Computed values

According to PBEsol, Nb<sub>4</sub>W in I4/m, #87 has a density of states N(E) averaged over approximately E<sub>F</sub> ± 0.2 eV of 1.135 states/eV per atom.